First-principles data

At the r2SCAN ΔSCF level, Sn on Hf's site in monoclinic HfO2 (P21/c) (charge -2, atom: Sn with 7 O at 2.14 to 2.60 Å, part of the defect) (remark: such values missed their lab check, which had only other elements) shows a Sn 3d core-level binding energy shift relative to substitutional Sn on the Hf site in charge state 0 of -2.40 eV, an initial-state contribution to the Sn 3d core-level shift relative to substitutional Sn on the Hf site in charge state 0 of -2.23 eV and a core-hole screening contribution to the Sn 3d binding-energy shift with respect to substitutional Sn_Hf with charge 0 of -0.17 eV.

At the HSE06 ΔSCF on r2SCAN geometries level, a vacancy–fluorine defect pair (V_O–F_O) in rutile SnO2 (charge +1, atom: Sn with 4 O at 2.04 to 2.11 Å and 1 F at 2.27 Å, 1.9 Å from the defect) (remark: such values missed their lab check, which had only other elements) shows a binding-energy shift of the Sn 3d photoemission peak from its position in the defect-free material of 0.08 eV.

At the HSE06 ΔSCF on r2SCAN geometries level, a tin–magnesium defect pair (Sn_Si–Mg_Si) in low quartz (SiO2) (charge -2, atom: Sn with 4 O at 1.87 to 1.96 Å, part of the defect) (remark: such values missed their lab check, which had only other elements) shows a Sn 3d core-level binding energy shift relative to substitutional Sn on the Si site in charge state 0 of -2.39 eV.

According to HSE06 ΔSCF on r2SCAN geometries, Sn on Si's site next to Zn on Si's site in diamond cubic Si (Fd-3m) (charge -2, atom: Sn with 1 Zn at 2.52 Å and 3 Si at 2.54 Å, part of the defect) (remark: such values missed their lab check, which had only other elements; one k-point can split like atoms by about 0.3 eV) has a Sn 3d core-level binding energy shift relative to substitutional Sn on the Si site in charge state 0 of -1.20 eV.